crystal & case & theory & remark & result \\
\hline
amorphous oxide of In and Ga in the atomic ratio 1:1 & O atom (bonded to 1 In and 2 Ga; 2.82 Å from the defect) at an O vacancy with one H 2.1 Å away (charge -1; as H on metal; the missing O was bonded to 3 Ga; the metals nearest to the vacant site are Ga at 1.7 Å, In at 1.7 Å, Ga at 2.7 Å, Ga at 3.3 Å and Ga at 3.4 Å) & r2SCAN & such values missed their lab check; a learned potential made the glass; metals trap two of the electrons, and in HSE06 such forms are almost never as stable as charge +1; includes a lasting rearrangement of the glass & ¹⁷O quadrupole coupling C_Q (eQV_zz/h) 5.63 MHz; quadrupolar asymmetry parameter η_Q 0.48 \\
amorphous oxide of Ga and Zn in the atomic ratio 2:1 & O atom (bonded to 2 Ga and 1 Zn; 3.24 Å from the defect) at an O vacancy with one H 3.6 Å away (charge -1; as H on metal; the missing O was bonded to 2 Ga and 1 Zn; the metals nearest to the vacant site are Ga at 1.5 Å, Ga at 1.6 Å, Zn at 2.1 Å, Ga at 3.2 Å and Ga at 3.2 Å) & LAK on r²SCAN geometries & such values missed their lab check; a learned potential made the glass; metals trap two of the electrons; includes a lasting rearrangement of the glass & ¹⁷O quadrupole coupling C_Q (eQV_zz/h) 4.97 MHz \\
amorphous oxide of In and Ga in the atomic ratio 2:1 & O atom (bonded to 2 In and 1 Ga; to 2 In and 2 Ga without the defect; 3.40 Å from the defect) at interstitial H (charge -1; as a hydroxyl; nearest metals In at 2.8 Å, In at 2.9 Å, Ga at 2.9 Å, In at 3.0 Å and In at 3.1 Å) & r2SCAN & such values missed their lab check; a learned potential made the glass; metals trap two of the electrons, and in HSE06 such forms are almost never as stable as charge +1; includes a lasting rearrangement of the glass; the sign means little, as η is near 1 & ¹⁷O quadrupole coupling C_Q (eQV_zz/h) -4.66 MHz; quadrupolar asymmetry parameter η_Q 0.94 \\
amorphous In-Ga oxide (In:Ga = 1:2) & O atom (bonded to 2 In and 1 Ga; 3.38 Å from the defect) at an O vacancy holding two H (charge +2; as one H on metal and a hydroxyl; the missing O was bonded to 2 In and 1 Ga; nearest metals Ga at 1.9 Å, In at 2.3 Å, In at 2.4 Å, In at 3.4 Å and Ga at 3.5 Å) & HSE06 on r²SCAN geometries & such values missed their lab check; a learned potential made the glass; includes a lasting rearrangement of the glass & ¹⁷O quadrupole coupling C_Q (eQV_zz/h) 6.70 MHz \\
amorphous Ga-Zn oxide (Ga:Zn = 1:2) & O atom (bonded to 1 Ga and 3 Zn; 3.21 Å from the defect) at interstitial H (charge +1; as a hydroxyl; nearest metals Zn at 2.2 Å, Ga at 2.5 Å, Zn at 2.5 Å, Zn at 2.9 Å and Ga at 3.0 Å) & HSE06 on r²SCAN geometries & such values missed their lab check; a learned potential made the glass & ¹⁷O quadrupole coupling C_Q (eQV_zz/h) -3.55 MHz \\
amorphous mixed oxide of indium, gallium and zinc in the atomic proportions 1:4:1 & O atom (bonded to 1 In and 2 Ga; 2.76 Å from the defect) at an O vacancy (charge +2; the missing O was bonded to 1 In, 1 Ga and 1 Zn; nearest metals Ga at 2.4 Å, Zn at 2.6 Å, In at 2.6 Å, Ga at 2.8 Å and Ga at 2.9 Å) & r2SCAN & such values missed their lab check; a learned potential made the glass & ¹⁷O quadrupole coupling C_Q (eQV_zz/h) 5.73 MHz; quadrupolar asymmetry parameter η_Q 0.27 \\
amorphous oxide of Ga and Zn in the atomic ratio 1:5 & O atom (bonded to 1 Ga and 3 Zn; 2.93 Å from the defect) at interstitial H (charge -1; as a hydroxyl; nearest metals Zn at 2.3 Å, Zn at 2.3 Å, Zn at 2.4 Å, Zn at 2.4 Å and Zn at 2.5 Å) & r2SCAN & such values missed their lab check; a learned potential made the glass; it may ionize in a larger cell; metals trap two of the electrons, and in HSE06 such forms are almost never as stable as charge +1; includes a lasting rearrangement of the glass & ¹⁷O quadrupole coupling C_Q (eQV_zz/h) 2.61 MHz; quadrupolar asymmetry parameter η_Q 0.74 \\
amorphous mixed oxide of indium, gallium and zinc in the atomic proportions 2:1:3 & O atom (bonded to 3 In and 1 Zn; to 2 In and 2 Zn without the defect; 2.79 Å from the defect) at an O vacancy with one H 3.6 Å away (charge -1; as H on metal; the missing O was bonded to 1 In, 2 Ga and 1 Zn; the metals nearest to the vacant site are Ga at 1.3 Å, In at 1.7 Å, Zn at 2.7 Å, Ga at 3.1 Å and Zn at 3.3 Å) & r2SCAN & such values missed their lab check; a learned potential made the glass; metals trap two of the electrons, and in HSE06 such forms are almost never as stable as charge +1 & ¹⁷O quadrupole coupling C_Q (eQV_zz/h) 2.58 MHz; quadrupolar asymmetry parameter η_Q 0.49 \\
amorphous mixed oxide of indium, gallium and zinc in the atomic proportions 1:1:4 & O atom (neighbours Ga at 1.84 Å (which has 4 O), Zn at 1.95 Å (4 O), Zn at 1.98 Å (5 O), Zn at 2.29 Å (4 O); 3.01 Å from the defect) at interstitial H (charge -1; as H on metal; nearest metals Zn at 1.6 Å, Zn at 1.7 Å, In at 2.9 Å, In at 2.9 Å and Zn at 3.0 Å) & LAK on r²SCAN geometries & such values missed their lab check; a learned potential made the glass; usually not the lowest form at this charge & ¹⁷O quadrupole coupling C_Q (eQV_zz/h) -2.83 MHz; quadrupolar asymmetry parameter η_Q 0.55 \\
amorphous mixed oxide of indium, gallium and zinc in the atomic proportions 2:3:1 & O atom (bonded to 1 In and 2 Ga; 3.22 Å from the defect) at an O vacancy (charge +2; the missing O was bonded to 2 In and 2 Ga; nearest metals Ga at 2.1 Å, In at 2.3 Å, Ga at 2.4 Å, In at 2.7 Å and Ga at 3.3 Å) & HSE06 on r²SCAN geometries & such values missed their lab check; a learned potential made the glass & ¹⁷O quadrupole coupling C_Q (eQV_zz/h) 5.59 MHz \\
amorphous oxide of In and Ga in the atomic ratio 1:5 & O atom (bonded to 3 Ga at 1.83 to 1.95 Å) (the 3rd highest in coupling of 3 such), pristine, quenched model 7 & r²SCAN with semicore states & such values missed their lab check; a learned potential made the glass & ¹⁷O quadrupole coupling C_Q (eQV_zz/h) 4.49 MHz \\
amorphous In2O3 & O atom (bonded to 4 In; 3.13 Å from the defect) at interstitial H (charge +1; as a hydroxyl; nearest metals In at 2.6 Å, In at 2.7 Å, In at 2.8 Å, In at 2.9 Å and In at 2.9 Å) & LAK on r²SCAN geometries & such values missed their lab check; a learned potential made the glass; the sign means little, as η is near 1 & ¹⁷O quadrupole coupling C_Q (eQV_zz/h) 1.61 MHz \\
amorphous mixed oxide of indium, gallium and zinc in the atomic proportions 5:1:6 & O atom (bonded to 1 In, 1 Ga and 2 Zn; 3.03 Å from the defect) at an O vacancy holding two H (charge 0; as two H on metals; the missing O was bonded to 4 Zn; nearest metals Zn at 1.9 Å, Zn at 1.9 Å, Zn at 1.9 Å, Zn at 2.2 Å and Ga at 3.5 Å) & LAK on r²SCAN geometries & such values missed their lab check; a learned potential made the glass & ¹⁷O quadrupole coupling C_Q (eQV_zz/h) 1.98 MHz \\
amorphous oxide of In and Zn in the atomic ratio 1:2 & O atom (bonded to 1 In and 3 Zn; 2.82 Å from the defect) at an O vacancy holding one H (charge +1; as H on metal; the missing O was bonded to 2 In and 2 Zn; nearest metals Zn at 1.9 Å, In at 2.0 Å, Zn at 2.3 Å, In at 2.4 Å and Zn at 3.3 Å) & LAK on r²SCAN geometries & such values missed their lab check; a learned potential made the glass & ¹⁷O quadrupole coupling C_Q (eQV_zz/h) 1.49 MHz \\
amorphous mixed oxide of indium, gallium and zinc in the atomic proportions 1:1:2 & O atom (bonded to 3 In and 1 Zn; 3.00 Å from the defect) at an O vacancy (charge +2; the missing O was bonded to 4 Zn; nearest metals Zn at 1.9 Å, Zn at 2.2 Å, Zn at 2.4 Å, Zn at 2.7 Å and Zn at 2.9 Å) & LAK on r²SCAN geometries & such values missed their lab check; a learned potential made the glass & ¹⁷O quadrupole coupling C_Q (eQV_zz/h) 0.85 MHz \\
amorphous mixed oxide of indium, gallium and zinc in the atomic proportions 3:2:1 & O atom (bonded to 2 In, 1 Ga and 1 Zn; 3.18 Å from the defect) at an O vacancy holding one H (charge +1; as H on metal; the missing O was bonded to 1 In, 2 Ga and 1 Zn; nearest metals Ga at 1.9 Å, In at 2.4 Å, Zn at 2.5 Å, Ga at 2.6 Å and Ga at 3.5 Å) & HSE06 on r²SCAN geometries & such values missed their lab check; a learned potential made the glass & ¹⁷O quadrupole coupling C_Q (eQV_zz/h) 2.61 MHz \\